First-principles data

sapphire (Al2O3), complex formed by germanium at the aluminum position and an oxygen-site vacancy, total magnetization (μB): 0 for q = -1, 1 for q = -2; HISS (remark: this method missed its lab check); transition level above valence band (-1/-2) 7.10 eV; transition level below conduction band (-1/-2) 2.35 eV
cubic GaP, complex formed by nitrogen at the phosphorus position and a gallium-site vacancy, most stable geometry for each charge state; DFT-HSE06 (remark: not checked against measurements); transition level above valence band (-2/-3) 1.08 eV; pressure coefficient of the transition level's height above the valence band (-2/-3) -8 meV/GPa; pressure coefficient of the transition level's depth below the conduction band (-2/-3) -12 meV/GPa
alpha-quartz GeO2 (space group P3121, no. 152), lithium at the germanium position; r2SCAN with HSE06 band edges (remark: the host's gap may be too narrow; the carriers probably lie mostly on the host's atoms); transition level above valence band (-1/-2) 3.69 eV; transition level below conduction band (-1/-2) 1.80 eV
added Ni atom in a-Si2N2O, averaged over the lowest-energy site in each cell; DD-PBE0 on r2SCAN geometries (remark: not checked against measurements; a learned potential made the glass; the guest binds to a flaw of the glass in some cells); transition level above valence band (+2/+1) 1.74 eV; transition level above valence band (+1/0) 3.00 eV
wurtzite AlN (space group P63mc), Ti on Al's site next to interstitial H, net spin 0 μB at charge +2 and 1 μB at charge +1, in a metastable form at charge +2; HISS (remark: one charge is never the lowest (negative U); the pair isn't bound at some charges; this method missed its lab check); transition level above valence band (+2/+1) 2.63 eV; transition level below conduction band (+2/+1) 3.99 eV
monoclinic HfO2, complex formed by strontium at the hafnium position and a lithium interstitial defect, total magnetization (μB): 0 for q = +1, 1 for q = 0; DD-r2SCAN (remark: one charge is never the lowest (negative U)); transition level above valence band (+1/0) 1.57 eV; transition level below conduction band (+1/0) 5.01 eV
baddeleyite (ZrO2), complex formed by nitrogen at the oxygen position and silicon at the zirconium position, most stable geometry for each charge state; DD-r2SCAN (remark: not checked against measurements); transition level above valence band (+3/+2) 2.42 eV; pressure coefficient of the transition level's height above the valence band (+3/+2) 33 meV/GPa; pressure coefficient of the transition level's depth below the conduction band (+3/+2) -31 meV/GPa
zinc-blende ZnS (space group F-43m), Co on Zn's site, in its lowest form at each charge; DFT-HSE06 (remark: not checked against measurements); transition level above valence band (0/-1) 3.06 eV; pressure coefficient of the transition level's height above the valence band (0/-1) -16 meV/GPa; pressure coefficient of the transition level's depth below the conduction band (0/-1) 79 meV/GPa
zincblende InP (space group F-43m, no. 216), gold at the indium position, most stable geometry for each charge state; DD-r2SCAN; transition level above valence band (-1/-2) 0.90 eV; pressure coefficient of the transition level's height above the valence band (-1/-2) 12 meV/GPa; pressure coefficient of the transition level's depth below the conduction band (-1/-2) 76 meV/GPa
3R-MoS2, platinum at the molybdenum position; DFT-HSE06 (remark: spin-orbit coupling matters here, and is left out; less sure for a partly filled d or f shell; a charge may not be stable); transition level above valence band (-1/-2) 1.10 eV; transition level below conduction band (-1/-2) 0.19 eV
diamond (C), complex formed by substitutional arsenic and a carbon self-interstitial, most stable geometry for each charge state; DFT-r2SCAN (remark: the spin is unsure); transition level above valence band (+1/0) 0.91 eV; pressure coefficient of the transition level's height above the valence band (+1/0) -2 meV/GPa; pressure coefficient of the transition level's depth below the conduction band (+1/0) 7 meV/GPa
zircon-type ZrSiO4, iridium at the silicon position; DFT-HSE06 (remark: spin-orbit coupling matters here, and is left out; less sure for a partly filled d or f shell; a charge may not be stable; the host's gap may be too narrow); transition level above valence band (-1/-2) 4.83 eV; transition level below conduction band (-1/-2) 1.63 eV; transition level above valence band (-2/-3) 5.06 eV; transition level below conduction band (-2/-3) 1.40 eV
added Ga atom in a-HfO2, averaged over the lowest-energy site in each cell; HSE06 on r2SCAN geometries (remark: not checked against measurements; a learned potential made the glass; charge or spin leaves the guest in some cells); transition level above valence band (+1/0) 4.32 eV
rutile SnO2 (space group P42/mnm, no. 136), copper at the tin position, total magnetization (μB): 3 for q = 0, 2 for q = -1; HISS (remark: the spin is unsure; this method missed its lab check); transition level above valence band (0/-1) 1.44 eV; transition level below conduction band (0/-1) 2.61 eV
luzonite Ga3AlAs4 (space group P-43m), Ni on Ga's site, an ordered alloy; DFT-HSE06 (remark: less sure for a partly filled d or f shell; this method missed its lab check); transition level above valence band (0/-1) 0.20 eV; transition level below conduction band (0/-1) 1.47 eV
Zn2SnO4 (space group P4122), interstitial Au; DFT-HSE06 (remark: a lower state may be missing; the guest may have taken a host atom's site; spin-orbit coupling matters here, and is left out; less sure for a partly filled d or f shell; a charge may not be stable; an unsure finite-size correction; the carriers may be the host's own; the host's gap may be too narrow; this method missed its lab check); transition level above valence band (+5/+4) 0.26 eV; transition level below conduction band (+5/+4) 3.05 eV
added Ru atom in a-GeSe, averaged over the lowest-energy site in each cell; PBEsol on r2SCAN geometries (remark: not checked against measurements; a learned potential made the glass; charge or spin leaves the guest in some cells; inside a band); transition level above valence band (+4/+2) -0.13 eV
2H-MoTe2 (space group P63/mmc, no. 194), titanium interstitial defect; r2SCAN+rVV10 with HSE06 band edges (remark: a lower state may be missing; less sure for a partly filled d or f shell; a charge may not be stable); transition level above valence band (0/-1) 0.97 eV; transition level below conduction band (0/-1) 0.22 eV; transition level above valence band (-1/-2) 1.17 eV; transition level below conduction band (-1/-2) 0.02 eV
4H-SiC, complex formed by phosphorus at the carbon position and vanadium at the silicon position, most stable geometry for each charge state; DD-r2SCAN (remark: not checked against measurements); transition level above valence band (+2/+1) 0.80 eV; pressure coefficient of the transition level's height above the valence band (+2/+1) 11 meV/GPa; pressure coefficient of the transition level's depth below the conduction band (+2/+1) -8 meV/GPa
Al3InAs4 (space group P-43m, no. 215), tungsten interstitial defect, alloy with ordered site occupancies; DD-RSH-CAM (remark: a lower state may be missing; spin-orbit coupling matters here, and is left out; less sure for a partly filled d or f shell; a charge may not be stable; this method missed its lab check); transition level above valence band (+3/+2) 0.21 eV; transition level below conduction band (+3/+2) 2.04 eV
an extra Ir atom in amorphous LaAlO3, mean over cells' lowest sites; r2SCAN+rVV10 on r2SCAN geometries (remark: not checked against measurements; a learned potential made the glass); transition level above valence band (+3/+2) 1.07 eV; transition level above valence band (+2/+1) 1.73 eV; transition level above valence band (+1/-1) 2.46 eV
AlInP2 (space group P-4m2, no. 115), chromium at the indium position; r2SCAN with HSE06 band edges (remark: less sure for a partly filled d or f shell; a charge may not be stable; this method missed its lab check); transition level above valence band (-1/-2) 2.10 eV; transition level below conduction band (-1/-2) 0.16 eV
α-Ga2O3 (space group R-3c), Ca on Ga's site; r2SCAN with HSE06 band edges + a polaron self-interaction correction (remark: the host's gap may be too narrow; the carriers probably lie mostly on the host's atoms; this method missed its lab check); transition level above valence band (0/-1) 1.25 eV; transition level below conduction band (0/-1) 3.39 eV
rocksalt MgO, complex formed by boron at the magnesium position and sodium at the magnesium position, most stable geometry for each charge state; DFT-r2SCAN (remark: not checked against measurements); transition level above valence band (0/-1) 5.38 eV; pressure coefficient of the transition level's height above the valence band (0/-1) 3 meV/GPa; pressure coefficient of the transition level's depth below the conduction band (0/-1) 58 meV/GPa
Al2SbAs (space group P-4m2, no. 115), silver at the aluminum position, alloy with ordered site occupancies; DD-RSH-CAM (remark: spin-orbit coupling matters here, and is left out; less sure for a partly filled d or f shell); transition level above valence band (-1/-2) 1.02 eV; transition level below conduction band (-1/-2) 0.41 eV
cubic Y2O3, boron interstitial defect; r2SCAN with HSE06 band edges (remark: a lower state may be missing; a charge may not be stable; the carriers may be the host's own; the host's gap may be too narrow); transition level above valence band (-2/-3) 5.53 eV; transition level below conduction band (-2/-3) 0.13 eV
Si2CN4 (space group Aea2, no. 41), molybdenum at the silicon position; r2SCAN with HSE06 band edges (remark: less sure for a partly filled d or f shell; an unsure finite-size correction; the carriers may be the host's own; a charge may not be stable; the host's gap may be too narrow); transition level above valence band (-2/-3) 5.32 eV; transition level below conduction band (-2/-3) 0.46 eV
Si adatom on a freestanding MoSi2N4 monolayer; rev-vdW-DF2 (remark: such values missed their lab check); transition level above valence band (+1/0) 0.43 eV; transition level below conduction band (+1/0) 1.33 eV; transition level relative to the vacuum level (+1/0) -5.15 eV; transition level above valence band (0/-1) 1.83 eV; transition level below conduction band (0/-1) -0.07 eV; transition level relative to the vacuum level (0/-1) -3.75 eV
added W atom in a-Si4O5N2, averaged over the lowest-energy site in each cell; DFT-r2SCAN (remark: not checked against measurements; a learned potential made the glass); transition level above valence band (+2/+1) 1.00 eV; transition level above valence band (+1/0) 1.83 eV
Zn7MgSe8 (space group F-43m, no. 216), palladium interstitial defect, alloy with ordered site occupancies; DD-RSH-CAM (remark: a lower state may be missing; less sure for a partly filled d or f shell; a charge may not be stable; this method missed its lab check); transition level above valence band (+2/+1) 0.21 eV; transition level below conduction band (+2/+1) 2.99 eV
diamond cubic Si, complex formed by substitutional nitrogen and an oxygen interstitial defect, total magnetization (μB): 1 for q = 0, 0 for q = -1; DFT-HSE06; transition level above valence band (0/-1) 0.97 eV; transition level below conduction band (0/-1) 0.17 eV
HfZrO4 (space group Cmmm), Si on O's site, on the 4g site with 1 Hf + 2 Zr neighbours at a mean 2.10 Å; r2SCAN with HSE06 band edges (remark: a charge may not be stable; the host's gap may be too narrow); transition level above valence band (-3/-4) 4.73 eV; transition level below conduction band (-3/-4) 0.57 eV